Simulation summary

Crystal	Space group	Case	Functional	Remark	Result	experimental value
WCu$_2$Al	#225	-	DFT (PBE)	doubtful	atomic volume 13.7 A^3/atom	-
SnBiSbS4	R3m	-	DFT (LDA)	-	VRH shear modulus G 31.59 GPa; E$_{VRH}$ 78.18 GPa; elastic stiffness coefficient c$_{11}$ 108.2 GPa; elastic stiffness coefficient c$_{12}$ 31.57 GPa; elastic stiffness coefficient c$_{13}$ 31.35 GPa	-
GeSi$_2$	#74	P = 1.5 GPa	DFT (LDA)	without LO-TO splitting	highest optical phonon frequency at Γ 515 cm-1	-
LaYAl$_2$O$_6$	#121	+0.8% (001) biaxial strain	DFT (PBE)	doubtful	directionally averaged hole effective mass (harmonic mean) 1.140 mₑ	-
ordered Ta$_{2.5}$Nb$_{0.5}$CN$_2$	#8	-	DFT (PBEsol)	-	electronic density of states near the Fermi level (within about 0.4 eV) 0.231 states/eV per atom	-
PtPd$_5$Ge$_2$Si	#6	-1% uniaxial strain parallel to [100]	DFT (PBE)	-	cell length a 6.575 Å; b 3.565 Å; length of lattice vector c 6.674 Å; D$_{calc}$ 10.92 g/cc; avg. NN distance r$_{NN}$ 2.496 Å; minimum distance from Si to its nearest neighbors 2.465 Å	-
BaCuTeF	P4/nmm	-	PBE0	-	calculated VBM–CBM gap 2.51 eV	band gap = 2.3 eV (P4/nmm, 298 K, bulk)
CoPtPdAg	#47	-	PET-OMat-S (machine-learned potential)	-	B$_0$ 147 GPa	-
FeCoNi	#107	P = 8 GPa	DFT (PBE)	-	calculated VBM–CBM gap 0.00 eV	-
MoP	P-6m2	-2% biaxial strain in the (0001) plane	DFT (PBEsol)	-	electronic density of states near the Fermi level (within about 0.2 eV) 0.358 states/eV per atom; average band velocity magnitude at E$_F$ 6.677 10⁵ m/s; E$_{strain}$ 14.44 meV per atom; avg. in-plane stress (+ = tension) -8.175 GPa	-
Ga$_6$TeSe$_2$S$_3$	-	atomically thin sheet, uniaxial Δa/a$_0$ = +1.6%, with a the shortest lattice vector	HSE06@PBE	doubtful	electron affinity (EA) 3.95 eV	-
Bi$_2$O$_2$Se	#139	+0.75% uniaxial strain parallel to [001]	LDA (VWN)	-	calculated E$_g$^dir 1.241 eV	-
ordered Sn$_{0.5}$Ge$_{1.5}$SiN$_4$	#44	-2% (001) biaxial strain	HSE06@PBE	-	calculated VBM–CBM gap 3.46 eV	-
YSc2N3	P21/m	-	DFT (r2SCAN)	-	atomic volume 12.5 A^3/atom	-
ordered CdSe$_{0.25}$Te$_{0.75}$	#156	-2% (0001) biaxial strain	bond-order (force field)	without LO-TO splitting	highest optical phonon frequency at Γ 214 cm-1	-
MgCd$_2$S$_3$	#186	(10-10)-plane biaxial strain: +2%, cell clamped out of plane	DFT (PBE)	-	electron effective mass m* 0.17 mₑ	-
CuGaO$_2$	#166	using the CuAlO$_2$ cell parameters	DFT (PBEsol)	-	electron effective mass m* 0.51 mₑ	-
Cu$_6$AsPO$_8$	#195	-	SevenNet-0 (machine-learned potential)	-	atomic volume 11.3 A^3/atom	-
ordered Cd$_{0.2}$Zn$_{0.8}$Se	#119	+1.6% uniaxial strain parallel to [110]	PET-OMat-S (machine-learned potential)	-	E$_{strain}$ 0.895 meV per atom; longitudinal stress in uniaxial tension (+) or compression (−) 0.716 GPa	-
AgBiS$_2$	#166	+3.6% strain along the [11-20] axis, no transverse cell relaxation	DFT (PBEsol)	-	E$_{strain}$ 9.069 meV per atom; longitudinal stress in uniaxial tension (+) or compression (−) 3.715 GPa	-
Sc2Al3BN6	Cm	-	PET-OMat-S (machine-learned potential)	-	softest optical mode frequency at q = 0 (negative if unstable) -392.3 cm-1	-
NaMoS3 (sodium molybdenum sulfide)	Pm-3m	at 3 GPa	DFT (PBE)	-	atomic volume 20.6 A^3/atom	-
FeCrSi$_2$	#4	+3% strain along the [100] axis, no transverse cell relaxation	DFT (PBE)	-	electronic density of states near the Fermi level (within about 0.2 eV) 0.756 states/eV per atom; spin polarization around the Fermi energy -26.86 %; largest atomic spin magnetic moment 0.733 Bohr magnetons	-
Li2CuO2	Immm	-	DFT (r2SCAN)	without LO-TO splitting	highest optical phonon frequency at Γ 633 cm-1	-